formula; case; method; remark; result
bare wurtzite ZnO(10-10); "reaction HfCl3* → HfCl2* + Cl* (further dissociation; following HfCl4 → HfCl3* + Cl*; the grafted Hf is bonded to three O of the surface), 1.34 nm² cell"; transition-state theory on HSE06-D3(BJ)//r²SCAN+rVV10; not checked against measurements; log10 of the rate coefficient for crossing the barrier, in s⁻¹, at 100 °C 12.0
Si(100)-(2×1) passivated with one Cl per dimer atom (two per dimer); "etch step (*Si)2SiCl2 → the surface without it + SiCl2(g) (SiCl2 leaving; once the site has reacted with 1 HCl), simulation cell with a 1.18 nm² cross-section parallel to the surface"; transition-state theory on rev-vdW-DF2//r²SCAN+rVV10; "r2SCAN+rVV10 missed its lab check on barriers; includes the strain of a crowded layer; the products lie above the transition state"; "log10 of the rate coefficient for barrier crossing in s⁻¹ at 25 °C -20.0; log10 of the rate coefficient for barrier crossing in s⁻¹ at 250 °C -5.6; log10 of the rate coefficient for barrier crossing in s⁻¹ at 600 °C 2.2"
otherwise H-covered Si0.5Ge0.5(001)-2×1, strained to the lattice of Si (−2.0%); reaction Cl* + H* → HCl(g) (recombinative desorption) at neighbouring atoms of two dimers in one row (Si-Cl and Si-H), 2.36 nm² cell; transition-state theory on RPBE//r²SCAN+rVV10; "r2SCAN+rVV10 missed its lab check on barriers; a lower path may exist; one random arrangement of the alloy; the products lie above the transition state; the saddle may be that of another motion"; "log10 of the rate coefficient for crossing the barrier, in s⁻¹, at 400 °C -6.1; log10 of the rate coefficient for crossing the barrier, in s⁻¹, at 600 °C -1.5; log10 of the rate coefficient for crossing the barrier, in s⁻¹, at 800 °C 1.3; log10 of the rate coefficient for crossing the barrier, in s⁻¹, at 1000 °C 3.3"
Ge(100)-(2×1) passivated with one Br per dimer atom (two per dimer); etch step (*Ge)2(*GeBr)GeBr → the surface without it + GeBr2(g) (GeBr2 leaving, with its neighbour's Br), simulation cell with a 1.28 nm² cross-section parallel to the surface; transition-state theory on r²SCAN+rVV10; "this method missed its lab check on barriers; for the first to leave a perfect terrace; the products lie above the transition state"; "log10 of the rate coefficient for barrier crossing in s⁻¹ at 25 °C -36.9; log10 of the rate coefficient for barrier crossing in s⁻¹ at 250 °C -14.6; log10 of the rate coefficient for barrier crossing in s⁻¹ at 600 °C -2.7"
a-InGaZnO4 surface, OH coverage 6.9 nm⁻²; "reaction O-H* + O-Ta(NMe2)4* → (O)2Ta(NMe2)3* + HNMe2 (later ligand exchange; following O-H* + Ta(NMe2)5 → O-Ta(NMe2)4* + HNMe2; the grafted Ta is bonded to two O of the surface), cell cross-section 1.16 nm² parallel to the surface"; transition-state theory on r²SCAN+rVV10; "this method missed its lab check on barriers; a higher saddle may lie on the way; one patch of a glass that a learned potential made; the products lie above the transition state"; "log10 of the rate coefficient for crossing the barrier, in s⁻¹, at 100 °C 0.1; log10 of the rate coefficient for crossing the barrier, in s⁻¹, at 200 °C 2.6; log10 of the rate coefficient for crossing the barrier, in s⁻¹, at 300 °C 4.2; log10 of the rate coefficient for crossing the barrier, in s⁻¹, at 400 °C 5.4"
hydroxylated (101) surface of α-cristobalite SiO2, 4.9 OH nm⁻², all single silanols; reaction O-H* + InMe3 → O-InMe2* + CH4 (first ligand exchange), cell cross-section 1.63 nm² parallel to the surface; transition-state theory on ωB97M-V//r²SCAN+rVV10; r2SCAN+rVV10 missed its lab check on barriers; "log10 k (s⁻¹) for barrier crossing from the adsorbed state, 300 °C 6.5; log10 k (s⁻¹) for barrier crossing from the adsorbed state, 400 °C 7.3"
Si(001)-(2×1):H surface, apart from the reacting sites; "reaction Ge2H6(g) → GeH3* + GeH3* (dissociative adsorption; GeH3 goes to the Si atom and GeH3 to the As atom) at the two atoms of one dimer (bare Si and bare As), cell cross-section 2.36 nm² parallel to the surface"; transition-state theory on r²SCAN+rVV10; this method missed its lab check on barriers; "log10 k (s⁻¹) for barrier crossing from the adsorbed state, 800 °C 10.0; log10 k (s⁻¹) for barrier crossing from the adsorbed state, 1000 °C 10.4"
H-covered 4H-SiC(000-1) with bilayer steps, apart from the reacting sites; "reaction SiH2Cl* + H* → SiH2* + HCl(g) (elimination from an adsorbed fragment; the group's Cl leaves with the other site's H, and its Si atom bonds to that site) at an atom of a step's edge and the lower terrace's nearest (Si-SiH2Cl and C-H), cell cross-section 2.62 nm² parallel to the surface"; transition-state theory on RPBE//r²SCAN+rVV10; not checked against measurements; "log10 of the rate coefficient for crossing the barrier, in s⁻¹, at 1100 °C 1.7; log10 of the rate coefficient for crossing the barrier, in s⁻¹, at 1350 °C 3.5; log10 of the rate coefficient for crossing the barrier, in s⁻¹, at 1600 °C 4.8"
hydroxylated α-Al2O3 substrate, (0001) face, bridging OH site density 15.3 nm⁻²; reaction O-H* + SiPh(OMe)3 → O-SiPh(OMe)2* + MeOH (first ligand exchange), cell cross-section 1.37 nm² parallel to the surface; transition-state theory on ωB97M-V//r²SCAN+rVV10; "r2SCAN+rVV10 missed its lab check on barriers; a higher saddle may lie on the way"; "log10 k (s⁻¹) for barrier crossing from the adsorbed state, 100 °C -5.6; log10 k (s⁻¹) for barrier crossing from the adsorbed state, 200 °C -1.8; log10 k (s⁻¹) for barrier crossing from the adsorbed state, 300 °C 0.6; log10 k (s⁻¹) for barrier crossing from the adsorbed state, 400 °C 2.4"
W(110) bearing 0.9 terrace F per nm²; etch step *WF4 + *F → WF5(g) (the W is an adatom, and takes F from the terrace), simulation cell with a 1.13 nm² cross-section parallel to the surface; transition-state theory on rev-vdW-DF2//r²SCAN+rVV10; "not checked against measurements; a higher saddle may lie on the way; the products lie above the transition state"; "log10 of the rate coefficient for barrier crossing in s⁻¹ at 25 °C -1.4; log10 of the rate coefficient for barrier crossing in s⁻¹ at 250 °C 4.3; log10 of the rate coefficient for barrier crossing in s⁻¹ at 600 °C 7.3"
β-Si3N4(0001) with 6.0 NH2 and 6.0 NH per nm²; "reaction N-SiH2Cl* + N2H4 → N-SiH2(NHNH2)* + HCl (co-reactant's ligand exchange; following N-H* + SiH2Cl2 → N-SiH2Cl* + HCl; the grafted Si is bonded to one NH of the surface), 1.50 nm² cell"; transition-state theory on rev-vdW-DF2//r²SCAN+rVV10; "r2SCAN+rVV10 missed its lab check on barriers; the products lie above the transition state"; "log10 k (s⁻¹) for barrier crossing from the adsorbed state, 300 °C 7.0; log10 k (s⁻¹) for barrier crossing from the adsorbed state, 400 °C 7.6"
Re(0001) bearing 1.0 terrace Cl per nm²; etch step *ReCl + *Cl → ReCl2(g) (the Re is an adatom, and takes Cl from the terrace), simulation cell with a 1.05 nm² cross-section parallel to the surface; transition-state theory on rev-vdW-DF2//r²SCAN+rVV10; "not checked against measurements; a higher saddle may lie on the way; the products lie above the transition state"; "log10 of the rate coefficient for barrier crossing in s⁻¹ at 25 °C -0.9; log10 of the rate coefficient for barrier crossing in s⁻¹ at 250 °C 5.1; log10 of the rate coefficient for barrier crossing in s⁻¹ at 600 °C 8.3"